Crystal, Symmetry, Theory, Result
cubic HfPd, #221, r2SCAN, interband ε2 (3 eV) 3.1; interband ε2 (5 eV) 13
tetragonal Y5Pt2Sb, #140, r2SCAN, interband ε2 (0.5 eV) 66; interband ε2 (0.75 eV) 43; interband ε2 (1 eV) 33; interband ε2 (1.25 eV) 25; interband ε2 (1.5 eV) 23; interband ε2 (2 eV) 12
monoclinic La3In2Ga4, #12, r2SCAN, interband ε2 (3 eV) 14; interband ε2 (5 eV) 9.4
monoclinic BaIrAuBi2, #11, r2SCAN+rVV10, interband ε2 (3 eV) 9.5; interband ε2 (5 eV) 8.7
orthorhombic YZrGa3, #63, r2SCAN, interband ε2 (0.5 eV) 36; interband ε2 (0.75 eV) 29; interband ε2 (1 eV) 26; interband ε2 (1.25 eV) 23; interband ε2 (1.5 eV) 20; interband ε2 (2 eV) 16
CaSc5Pt6, Cmmm, r2SCAN, interband ε2 (3 eV) 3.6; interband ε2 (5 eV) 16
tetragonal CaCu9Sn2, #127, r2SCAN, interband ε2 (3 eV) 11; interband ε2 (5 eV) 6.0
hexagonal Sc2Co3Zn, #194, r2SCAN, interband ε2 (0.5 eV) 61; interband ε2 (0.75 eV) 35; interband ε2 (1 eV) 40; interband ε2 (1.25 eV) 38; interband ε2 (1.5 eV) 29; interband ε2 (2 eV) 24
hexagonal TiPtZn, #189, r2SCAN, interband ε2 (0.5 eV) 46; interband ε2 (0.75 eV) 34; interband ε2 (1 eV) 38; interband ε2 (1.25 eV) 29; interband ε2 (1.5 eV) 30; interband ε2 (2 eV) 26
orthorhombic VW5Mo6, #71, r2SCAN, interband ε2 (0.5 eV) 22; interband ε2 (0.75 eV) 26; interband ε2 (1 eV) 29; interband ε2 (1.25 eV) 29; interband ε2 (1.5 eV) 30; interband ε2 (2 eV) 24
hexagonal YCo4B, #191, r2SCAN, interband ε2 (3 eV) 14; interband ε2 (5 eV) 6.9
SrY12Ni6, Im-3, r2SCAN, interband ε2 (3 eV) 9.7; interband ε2 (5 eV) 4.3
cubic CaNi4Sn12, #204, r2SCAN, interband ε2 (3 eV) 15; interband ε2 (5 eV) 5.0
tetragonal Ti3TaNi12, #123, r2SCAN, interband ε2 (3 eV) 25; interband ε2 (5 eV) 7.4
Zr4VNi4P4, I4/m, r2SCAN, interband ε2 (3 eV) 16; interband ε2 (5 eV) 11
tetragonal Mg5NiAg, #123, r2SCAN, interband ε2 (3 eV) 6.0; interband ε2 (5 eV) 2.0
rhombohedral Pd20Sb7, #148, r2SCAN, interband ε2 (3 eV) 10; interband ε2 (5 eV) 6.2
CaLaPtAu, F-43m, r2SCAN, interband ε2 (3 eV) 9.1; interband ε2 (5 eV) 9.1
Hf2Ni2Pt, P4/mbm, r2SCAN, interband ε2 (0.5 eV) 68; interband ε2 (0.75 eV) 52; interband ε2 (1 eV) 41; interband ε2 (1.25 eV) 26; interband ε2 (1.5 eV) 20; interband ε2 (2 eV) 15
InSn4Se5, Immm, r2SCAN+rVV10, interband ε2 (3 eV) 17; interband ε2 (5 eV) 4.7
orthorhombic MnRuSi2, #51, r2SCAN, interband ε2 (0.5 eV) 32; interband ε2 (0.75 eV) 27; interband ε2 (1 eV) 21; interband ε2 (1.25 eV) 12; interband ε2 (1.5 eV) 10; interband ε2 (2 eV) 14
orthorhombic LuNiSn4, #65, r2SCAN, interband ε2 (0.5 eV) 86; interband ε2 (0.75 eV) 54; interband ε2 (1 eV) 48; interband ε2 (1.25 eV) 39; interband ε2 (1.5 eV) 34; interband ε2 (2 eV) 24
La4OsPtBr2, P2/m, r2SCAN+rVV10, interband ε2 (0.5 eV) 37; interband ε2 (0.75 eV) 24; interband ε2 (1 eV) 11; interband ε2 (1.25 eV) 7.5; interband ε2 (1.5 eV) 6.4; interband ε2 (2 eV) 7.9
cubic Ti6Pt7Ga16, #225, r2SCAN, interband ε2 (0.5 eV) 57; interband ε2 (0.75 eV) 49; interband ε2 (1 eV) 32; interband ε2 (1.25 eV) 24; interband ε2 (1.5 eV) 24; interband ε2 (2 eV) 30
cubic MnCo2, #227, r2SCAN, interband ε2 (0.5 eV) 24; interband ε2 (0.75 eV) 14; interband ε2 (1 eV) 21; interband ε2 (1.25 eV) 29; interband ε2 (1.5 eV) 26; interband ε2 (2 eV) 20
tetragonal La2PtCu3Ga4, #115, r2SCAN, interband ε2 (0.5 eV) 101; interband ε2 (0.75 eV) 47; interband ε2 (1 eV) 32; interband ε2 (1.25 eV) 23; interband ε2 (1.5 eV) 20; interband ε2 (2 eV) 15
Ba2Pt3AuGe4, P-4m2, r2SCAN, interband ε2 (0.5 eV) 49; interband ε2 (0.75 eV) 37; interband ε2 (1 eV) 33; interband ε2 (1.25 eV) 25; interband ε2 (1.5 eV) 19; interband ε2 (2 eV) 15
tetragonal ordered Hf0.5ZrTi0.5Cu, #99, r2SCAN, interband ε2 (0.5 eV) 64; interband ε2 (0.75 eV) 52; interband ε2 (1 eV) 42; interband ε2 (1.25 eV) 32; interband ε2 (1.5 eV) 29; interband ε2 (2 eV) 23
cubic Zr6Pd7Al16, #225, r2SCAN, interband ε2 (3 eV) 15; interband ε2 (5 eV) 11
Fe3Si, Pm-3m, r2SCAN, interband ε2 (0.5 eV) 40; interband ε2 (0.75 eV) 30; interband ε2 (1 eV) 22; interband ε2 (1.25 eV) 23; interband ε2 (1.5 eV) 25; interband ε2 (2 eV) 30
tetragonal Ti5TaFe4, #123, r2SCAN, interband ε2 (3 eV) 30; interband ε2 (5 eV) 11
orthorhombic Sr2IrGe, #38, r2SCAN, interband ε2 (3 eV) 7.9; interband ε2 (5 eV) 4.9